Computed values

GGA-PBE predicts that sulfur incorporated on the chlorine sublattice in a sheet of ZrCl (25% S) (remark: doubtful) has a density of states N(E) averaged over approximately E$_F$ ± 0.4 eV of 0.374 states/eV per atom.
GGA-PBE gives monoclinic MoWTe$_4$ (P2$_1$/m) a density of states N(E) averaged over approximately E$_F$ ± 0.4 eV of 0.310 states/eV per atom.
GGA-PBE gives δ′-NbN a density of states N(E) averaged over approximately E$_F$ ± 0.4 eV of 0.213 states/eV per atom.
r²SCAN predicts that trigonal AlW$_2$Hf$_2$C$_3$ (P$\bar{3}$m1) has a density of states N(E) averaged over approximately E$_F$ ± 0.4 eV of 0.308 states/eV per atom.
DFT-LDA gives tin incorporated on the antimony sublattice in rhombohedral In$_2$PSb (R3m) (1 in 7) a density of states N(E) averaged over approximately E$_F$ ± 0.4 eV of 0.156 states/eV per atom.
DFT-LDA predicts that gold incorporated on the cobalt sublattice in tetragonal Al$_3$Co (P4/mmm) (1 in 8) has a density of states N(E) averaged over approximately E$_F$ ± 0.4 eV of 0.474 states/eV per atom.
GGA-PBEsol predicts that a neutral Co-on-Al antisite (site 1 of 2) in CoPt2NiAl4 (Amm2) (under +1.5% of biaxial strain in the (001) plane (on the ordered crystal's own axes), 32-atom cell) has a density of states N(E) averaged over approximately E$_F$ ± 0.4 eV of 0.567 states/eV per atom, a spin polarisation near the Fermi level of -17.17 %, a total magnetic moment per cell of 3.086 μ_B and a maximum atom-resolved spin moment of 1.401 μ_B.
DFT-LDA predicts that vanadium incorporated on the titanium sublattice in trigonal SnTiTe$_4$ (P3m1) (1 in 4) has a density of states N(E) averaged over approximately E$_F$ ± 0.4 eV of 0.656 states/eV per atom, a spin polarisation near the Fermi level of 17.34 %, a total magnetic moment per cell of 1.77 μ_B and a maximum atom-resolved spin moment of 1.501 μ_B.
GGA-PBE gives a neutral Pt vacancy (site 3 of 3) in IrPtSi2 (Cm) (32-atom cell) a density of states N(E) averaged over approximately E$_F$ ± 0.4 eV of 0.174 states/eV per atom.
r²SCAN gives silver incorporated on the molybdenum sublattice in trigonal MoWNb (P3m1) (11.1% Ag) a density of states N(E) averaged over approximately E$_F$ ± 0.4 eV of 0.603 states/eV per atom.
GGA-PBEsol gives monoclinic WNbTa$_2$O$_6$ (Cm) a density of states N(E) averaged over approximately E$_F$ ± 0.4 eV of 0.280 states/eV per atom and a formation energy referenced to the Cm phases of TaNbO$_3$ and TaWO$_3$ of -0.746 meV atom⁻¹.
DFT-LDA gives hcp Li a density of states N(E) averaged over approximately E$_F$ ± 0.4 eV of 0.450 states/eV per atom.
GGA-PBE gives gold incorporated on the cobalt sublattice in cubic CoFe$_7$ (Im$\bar{3}$m) (1 in 4) a density of states N(E) averaged over approximately E$_F$ ± 0.4 eV of 0.787 states/eV per atom, a spin polarisation near the Fermi level of -6.31 % and a maximum atom-resolved spin moment of 2.531 μ_B.
vdW-DF-cx predicts that N substituting for O (site 1 of 6) in NbV3O8 (Pmm2) (12.5% N) has a density of states N(E) averaged over approximately E$_F$ ± 0.4 eV of 0.348 states/eV per atom, a spin polarisation near the Fermi level of 19.38 %, a total magnetic moment per cell of 0.761 μ_B and a maximum atom-resolved spin moment of 0.614 μ_B.
GGA-PBEsol predicts that oxygen incorporated on the nitrogen sublattice (site 1 of 2) in orthorhombic NbZr$_2$CN$_2$ (Imm2) (25% O) has a density of states N(E) averaged over approximately E$_F$ ± 0.4 eV of 0.386 states/eV per atom.
GGA-PBEsol gives Mn substituting for Fe in L12 Fe3Pt (Pm-3m) (8.33% Mn) a density of states N(E) averaged over approximately E$_F$ ± 0.4 eV of 1.245 states/eV per atom, a spin polarisation near the Fermi level of -23.32 %, a total magnetic moment per cell of 32.32 μ_B and a maximum atom-resolved spin moment of 2.910 μ_B.
MS2 gives a neutral missing strontium atom in tetragonal RuHfSr$_2$O$_6$ (I4/m) (30-atom cell) (remark: doubtful) a density of states N(E) averaged over approximately E$_F$ ± 0.4 eV of 0.141 states/eV per atom, a total magnetic moment per cell of 8 μ_B and a maximum atom-resolved spin moment of 1.782 μ_B.
vdW-DF2 gives tetragonal AgLaSb$_2$ (P4/nmm) (remark: doubtful) a density of states N(E) averaged over approximately E$_F$ ± 0.4 eV of 0.270 states/eV per atom.
BLYP predicts that the beta-tin Si (001) surface (I4$_1$/amd) (7.9 Å film) has a density of states N(E) averaged over approximately E$_F$ ± 0.4 eV of 0.409 states/eV per atom.
optB88-vdW predicts that a sheet of VHf$_3$Se$_8$ (remark: doubtful) has a density of states N(E) averaged over approximately E$_F$ ± 0.4 eV of 0.420 states/eV per atom.
r²SCAN gives orthorhombic TaTiGe$_2$Si$_2$ (F222) a density of states N(E) averaged over approximately E$_F$ ± 0.4 eV of 0.274 states/eV per atom.
optB88-vdW predicts that orthorhombic MoTi$_2$Si$_6$ (C222) has a density of states N(E) averaged over approximately E$_F$ ± 0.4 eV of 0.315 states/eV per atom.
r²SCAN gives nitrogen incorporated on the carbon sublattice (site 1 of 2) in monoclinic Ta$_2$HfC$_3$ (C2/m) (1 in 15) a density of states N(E) averaged over approximately E$_F$ ± 0.4 eV of 0.262 states/eV per atom.
SCAN predicts that SnBi2Se3 (Immm) has a density of states N(E) averaged over approximately E$_F$ ± 0.4 eV of 0.464 states/eV per atom.